AlEu3Sb3 (space group Cmce) by PBE+U => magnetic moment 3.0 μB/atom
Fe12TmB6 (space group R-3m) by PBE => formation energy from the elements -0.3 eV atom⁻¹